MACE-MPA-0 (machine-learned potential) gives L11 CuPt (space group R-3m) a volume of 14 Å³ per atom.

r²SCAN+D3(BJ) predicts that C20Br14N4 (space group P-1) (under 3 GPa pressure) has a volume of 17 Å³ per atom.